Computed values

PBEsol ΔSCF on r2SCAN+rVV10 geometries predicts that a surface Ta atom (bonded to 2 H and 10 Ta, and to Si of the adsorbate; 0.2 Å above the adsorbate-free surface's top heavy atom) beside the adsorbed product of the step SiH4 → SiH3* + H* on pristine Ta(110) (areal coverage of 0.81 per square nanometer) (remark: its lab check passed, but had no case like this; the product may have lower forms) has a Ta 4f7/2 binding energy (referenced to the Fermi level, calibrated to one measured line) of 22.10 eV and a ΔE_B(Ta 4f7/2) relative to the substrate line of 0.54 eV. HISS gives substitutional rhodium on the titanium site (RhTi) in tetragonal strontium titanium trioxide [I4/mcm] (net spin moment: 2 μB for charge +1, 1 μB for charge 0) (remark: depends on the cell's size; may include a distortion of the host itself; this method missed its lab check) a charge-state transition level (+1/0) referenced to the VBM of 1.11 eV and a charge-state transition level (+1/0) under the CBM of 2.95 eV. r2SCAN+rVV10 gives non-polar orthorhombic (Pbcn) Hf0.75Zr0.25O2 with Si on 3.12% of the cation sites (stress-free, one quasi-random Hf23Zr8SiO64 cell) a mean net Bader charge of Si of 3.31 e, a mean net Bader charge of Hf of 2.74 e, a mean net Bader charge of Zr of 2.71 e and a mean net Bader charge of O of -1.37 e. r²SCAN predicts that diffusion of the interstitial N along the Σ7 (321)[-111] symmetric tilt grain boundary in CsCl-type NiAl (remark: not checked against measurements) has a defect segregation energy, E_seg, from the NiAl bulk to the boundary (negative for attraction) of -1.15 eV.